Relaxed structures from a DFT study of acac adsorbed on Cu(111)

They can include metastable forms and reference structures, such as a clean host or a free molecule. Learned potentials proposed many of the starting structures, and made any amorphous part.

A slab (C5Cu64H7O2), relaxed in rev-vdW-DF2 with the first 32 atoms held:
78
Lattice="10.2041 0 0 -5.102 8.837 0 0 0 25" pbc="T T F"
Cu 1.276 0.736 6
Cu 3.826 0.736 6
Cu 6.378 0.736 6
Cu 8.929 0.736 6
Cu 0 2.946 6
Cu 2.551 2.946 6
Cu 5.102 2.946 6
Cu 7.653 2.946 6
Cu -1.276 5.155 6
Cu 1.275 5.155 6
Cu 3.826 5.155 6
Cu 6.378 5.155 6
Cu -2.551 7.364 6
Cu 0 7.364 6
Cu 2.551 7.364 6
Cu 5.102 7.364 6
Cu 0 0 8.083
Cu 2.551 0 8.083
Cu 5.102 0 8.083
Cu 7.653 0 8.083
Cu -1.276 2.209 8.083
Cu 1.275 2.209 8.083
Cu 3.826 2.209 8.083
Cu 6.378 2.209 8.083
Cu -2.551 4.418 8.083
Cu 0 4.418 8.083
Cu 2.551 4.418 8.083
Cu 5.102 4.418 8.083
Cu -3.827 6.628 8.083
Cu -1.276 6.628 8.083
Cu 1.276 6.628 8.083
Cu 3.826 6.628 8.083
Cu 5.069 1.488 10.143
Cu 7.622 1.486 10.128
Cu 3.802 3.702 10.132
Cu 6.348 3.704 10.132
Cu 2.527 5.909 10.134
Cu 5.079 5.91 10.132
Cu -1.306 8.114 10.141
Cu 1.244 8.113 10.144
Cu 3.803 8.113 10.133
Cu -0.023 1.502 10.185
Cu 2.509 1.483 10.165
Cu -1.291 3.696 10.183
Cu 1.234 3.691 10.164
Cu -2.564 5.896 10.168
Cu -0.041 5.897 10.165
Cu -3.859 8.137 10.169
Cu 3.806 0.749 12.198
Cu 6.327 0.748 12.215
Cu 8.841 0.72 12.154
Cu 7.563 2.933 12.153
Cu 2.57 2.991 12.164
Cu 5.066 2.964 12.211
Cu 1.29 5.208 12.165
Cu 3.805 5.179 12.208
Cu 6.319 5.17 12.197
Cu -2.587 7.382 12.205
Cu -0.032 7.397 12.197
Cu 2.513 7.382 12.208
Cu 5.052 7.364 12.195
Cu 1.252 0.7 12.288
Cu -0.037 2.96 12.261
Cu -1.35 5.212 12.286
O 0.739 1.794 13.965
O -0.665 4.184 13.952
C 0.144 1.606 15.092
C -1.11 3.772 15.09
H 7.16 4.656 15.148
H 5.024 8.328 15.133
C -0.715 2.556 15.674
H 1.457 0.071 15.796
C 0.377 0.281 15.758
C -2.127 4.647 15.764
H -1.757 5.684 15.796
H -1.153 2.304 16.639
H -0.051 0.231 16.766
H -2.377 4.306 16.775

A slab (C5Cu64H7O2), relaxed in rev-vdW-DF2 with the first 32 atoms held:
78
Lattice="10.2041 0 0 -5.102 8.837 0 0 0 25" pbc="T T F"
Cu 1.276 0.736 6
Cu 3.826 0.736 6
Cu 6.378 0.736 6
Cu 8.929 0.736 6
Cu 0 2.946 6
Cu 2.551 2.946 6
Cu 5.102 2.946 6
Cu 7.653 2.946 6
Cu -1.276 5.155 6
Cu 1.275 5.155 6
Cu 3.826 5.155 6
Cu 6.378 5.155 6
Cu -2.551 7.364 6
Cu 0 7.364 6
Cu 2.551 7.364 6
Cu 5.102 7.364 6
Cu 0 0 8.083
Cu 2.551 0 8.083
Cu 5.102 0 8.083
Cu 7.653 0 8.083
Cu -1.276 2.209 8.083
Cu 1.275 2.209 8.083
Cu 3.826 2.209 8.083
Cu 6.378 2.209 8.083
Cu -2.551 4.418 8.083
Cu 0 4.418 8.083
Cu 2.551 4.418 8.083
Cu 5.102 4.418 8.083
Cu -3.827 6.628 8.083
Cu -1.276 6.628 8.083
Cu 1.276 6.628 8.083
Cu 3.826 6.628 8.083
Cu 5.076 1.496 10.136
Cu 7.62 1.495 10.128
Cu -1.311 3.7 10.128
Cu 6.341 3.703 10.134
Cu -2.584 5.902 10.136
Cu -0.029 5.904 10.14
Cu 2.524 5.907 10.143
Cu -1.301 8.115 10.132
Cu 1.25 8.119 10.14
Cu -0.007 1.477 10.162
Cu 2.51 1.488 10.197
Cu 1.261 3.693 10.162
Cu 3.78 3.687 10.173
Cu 5.075 5.929 10.173
Cu -3.86 8.129 10.196
Cu 3.81 8.108 10.162
Cu 3.86 0.721 12.165
Cu 6.353 0.755 12.209
Cu 8.848 0.782 12.151
Cu -0.08 2.992 12.151
Cu 5.089 2.963 12.199
Cu 7.61 2.971 12.207
Cu -1.304 5.167 12.209
Cu 1.236 5.189 12.199
Cu 3.792 5.175 12.204
Cu 6.356 5.158 12.199
Cu -2.521 7.344 12.165
Cu -0.011 7.371 12.213
Cu 2.502 7.381 12.199
Cu 1.262 0.744 12.284
Cu 2.544 3.012 12.291
Cu 5.041 7.338 12.291
O 1.939 1.96 13.97
O -4.551 8.387 13.97
C 0.046 0.001 15.067
C 1.294 2.172 15.066
H 1.096 4.29 15.058
H 3.22 7.939 15.064
C 0.403 1.24 15.626
C 1.51 3.507 15.719
C 4.106 7.978 15.724
H 2.589 3.705 15.808
H 4.481 6.947 15.813
H -0.083 1.52 16.561
H 1.033 3.579 16.704
H 3.804 8.355 16.708

A slab (C5Cu64H7O2), relaxed in rev-vdW-DF2 with the first 32 atoms held:
78
Lattice="10.2041 0 0 -5.102 8.837 0 0 0 25" pbc="T T F"
Cu 1.276 0.736 6
Cu 3.826 0.736 6
Cu 6.378 0.736 6
Cu 8.929 0.736 6
Cu 0 2.946 6
Cu 2.551 2.946 6
Cu 5.102 2.946 6
Cu 7.653 2.946 6
Cu -1.276 5.155 6
Cu 1.275 5.155 6
Cu 3.826 5.155 6
Cu 6.378 5.155 6
Cu -2.551 7.364 6
Cu 0 7.364 6
Cu 2.551 7.364 6
Cu 5.102 7.364 6
Cu 0 0 8.083
Cu 2.551 0 8.083
Cu 5.102 0 8.083
Cu 7.653 0 8.083
Cu -1.276 2.209 8.083
Cu 1.275 2.209 8.083
Cu 3.826 2.209 8.083
Cu 6.378 2.209 8.083
Cu -2.551 4.418 8.083
Cu 0 4.418 8.083
Cu 2.551 4.418 8.083
Cu 5.102 4.418 8.083
Cu -3.827 6.628 8.083
Cu -1.276 6.628 8.083
Cu 1.276 6.628 8.083
Cu 3.826 6.628 8.083
Cu -0.028 1.484 10.142
Cu 2.524 1.488 10.145
Cu 7.62 1.482 10.131
Cu -1.299 3.695 10.126
Cu 1.251 3.7 10.142
Cu -0.026 5.914 10.131
Cu 2.519 5.912 10.132
Cu 1.24 8.12 10.131
Cu 3.792 8.117 10.132
Cu 5.075 1.509 10.17
Cu 3.812 3.691 10.169
Cu 6.342 3.712 10.189
Cu -2.595 5.906 10.189
Cu 5.089 5.898 10.169
Cu -3.842 8.108 10.17
Cu -1.321 8.104 10.171
Cu 6.36 0.735 12.196
Cu 1.239 0.769 12.203
Cu 3.795 0.753 12.203
Cu 8.897 0.752 12.21
Cu 7.68 2.928 12.151
Cu -0.016 2.954 12.214
Cu 2.503 2.959 12.202
Cu -1.248 5.139 12.152
Cu 1.245 5.173 12.21
Cu 3.74 5.201 12.167
Cu -0.01 7.378 12.197
Cu 2.504 7.39 12.208
Cu 5.018 7.415 12.167
Cu 5.056 2.906 12.289
Cu 6.353 5.167 12.276
Cu -2.541 7.421 12.291
O 5.6 3.991 13.961
O -3.213 6.395 13.961
H 6.393 1.682 15.117
C 6.202 3.8 15.084
C -2.754 5.971 15.088
H -0.831 6.878 15.139
C 7.069 4.745 15.662
H 4.88 2.284 15.81
C 5.962 2.477 15.752
C -1.741 6.846 15.766
H -2.122 7.877 15.821
H 7.516 4.486 16.62
H 6.408 2.42 16.752
H -1.475 6.49 16.768
